Calculated properties

| Crystal | Symmetry | Theory | Result |
|---|---|---|---|
| Ca<sub>2</sub>Ni<sub>4</sub>GeP<sub>3</sub> | #115 | r2SCAN | unscreened Drude plasma energy 4.64 eV; minimum unscreened plasma energy over polarizations 4.00 eV; energy of the lowest plasmon mode 17.59 eV; quasi-static Q<sub>LSPR</sub> (−ε<sub>1</sub>/ε<sub>2</sub>) at 633 nm 0.38; solar absorptance of an opaque sample 42 %; VLT (10 nm film) 43 % |
| KTeI<sub>3</sub> | #1 | r2SCAN+rVV10 | E_above_hull 73 meV atom⁻¹; cohesive energy (E<sub>coh</sub>) 2.26 eV atom⁻¹; ρ<sub>calc</sub> 4.20 g/cm^3; formation enthalpy with spin-orbit coupling -0.689 eV atom⁻¹ |
| intermetallic Mg<sub>3</sub>Au<sub>5</sub> | #65 | r2SCAN | plasma frequency 6.95 eV; Fermi velocity v<sub>F</sub> (rms) 11.2 ×10⁵ m/s; figure of merit ρ<sub>0λ</sub> 11.8 ×10⁻¹⁶ Ω m²; lowest plasma frequency ω<sub>p</sub> 6.55 eV; ω<sub>p</sub>,max 7.25 eV; resistivity × MFP along the best axis 11.3 ×10⁻¹⁶ Ω m² |
| Y5Co2Ge | I4/mcm | r2SCAN | Y 4d orbital occupancy per atom 2.1; normalized first moment of the occupied Y 4d projected density of states about E<sub>F</sub> -1.62 eV; Co 3d orbital occupancy per atom 7.8; normalized first moment of the occupied Co 3d projected density of states about E<sub>F</sub> -1.96 eV; Ge 4s orbital occupancy per atom 1.4; normalized first moment of the occupied Ge 4s projected density of states about E<sub>F</sub> -8.39 eV |
| InAs<sub>2</sub>Se<sub>6</sub> | #15 | r2SCAN+rVV10 | elastic constant C<sub>46</sub> 4.3 GPa |
| MgGaAlTe<sub>4</sub> (magnesium gallium aluminum telluride) | #82 | r2SCAN+rVV10 | average QTAIM charge of Mg 1.59 e; average QTAIM charge of Ga 0.71 e; average QTAIM charge of Al 1.98 e; average QTAIM charge of Te -1.07 e |
| C<sub>10</sub>H<sub>14</sub>Cu<sub>2</sub>N<sub>4</sub>O<sub>8</sub> | #2 | r2SCAN+rVV10 | μ<sub>0M</sub> 0.034 T |
| intermetallic Mg<sub>3</sub>Ga | #221 | r2SCAN | cell volume per atom 20.1 Å³ per atom |
| Li2HgO2 | I4/mmm | r2SCAN | hole eff. mass (ab plane) 1.4 m₀; hole effective mass along c 2.6 m₀ |
| LaAl4 | Imma | r2SCAN | smallest aluminum–aluminum separation d<sub>min</sub> 2.65 Å; first-neighbor distance r(La–Al) 3.22 Å |
| CeK2I2Cl4 | C2/m | r2SCAN+rVV10 | first-neighbor distance r(Ce–Cl) 2.62 Å; first-neighbor distance r(Ce–I) 3.01 Å; first-neighbor distance r(K–Cl) 3.20 Å |
| BaCu<sub>2</sub>As<sub>2</sub> (barium copper arsenide) | #123 | r2SCAN | computed energy gap 0.00 eV |
| Rb<sub>3</sub>AgPb<sub>2</sub>F<sub>9</sub> (rubidium silver lead fluoride) | #164 | r2SCAN | size of the spin moment per silver atom with spin-orbit interaction included 0.27 μB |
| Hf<sub>2</sub>NiSi<sub>2</sub> (hafnium nickel silicide) | #12 | r2SCAN | DOS at the Fermi level (SOC included) 0.56 per eV per atom; cohesive energy including spin-orbit coupling 6.08 eV atom⁻¹ |
| Fe5Ge | P-3m1 | r2SCAN | (ρλ)_max (worst transport axis) 16.0 ×10⁻¹⁶ Ω m²; degree of transport spin polarisation 75 % |
| hafnium tin carbide MAX phase | - | r2SCAN | PDOS(E<sub>F</sub>) of hafnium 5d orbitals per eV per atom of Hf 0.54; PDOS(E<sub>F</sub>) of tin 5s orbitals per eV per atom of Sn 0.025; PDOS(E<sub>F</sub>) of tin 5p orbitals per eV per atom of Sn 0.23; PDOS(E<sub>F</sub>) of carbon 2p orbitals per eV per atom of C 0.064 |